Calculated properties

Compound & Case & Theory & Remark & ⟨d$_{NN}$⟩ around Sc [Å] & Deviation of the scandium position from the ideal site [Å] & Average bond length of the replaced host atom before doping [Å] \\
\hline
F-43m phase of InAs with Sc-for-In substitution at 6.25% of the In positions (doping level 1.1×10²¹ cm⁻³) & neutral dopant in a periodic supercell, lattice parameters fixed at undoped r2SCAN+rVV10 values, -43m site symmetry & DFT (r2SCAN) & not checked against measurements & 2.623 & 0.00 & 2.634 \\